DFT results

Formula & Symmetry & Functional & Heat of formation [eV per atom] \\
\hline
orthorhombic CsSrPS$_{4}$ & No. 62 & r2SCAN+rVV10 & -1.4 \\